1. R3m InGaZnO4 with 25% of the Ga atoms replaced by W (3.1×10²¹ cm⁻³), periodically doped crystal, Ga and Zn segregated by layer, neutral dopants in a Cs configuration, cell held at the pristine r2SCAN size and shape, no spin-orbit interaction: r2SCAN meta-GGA (remark: not checked against measurements; another form is close in energy, and other methods may prefer it; its carriers are neither clearly free nor bound) mean energy of the lowest majority-spin W d level in the conduction band (above the valence band edge) 2.37 eV, bottom of the lowest majority-spin W d level in the conduction band (above the valence band edge) 1.94 eV, top of the lowest majority-spin W d level in the conduction band (above the valence band edge) 2.51 eV, filling fraction of the lowest majority-spin W d level resonant with the conduction band 100 %, share on W of the lowest majority-spin W d level in the conduction band 68 %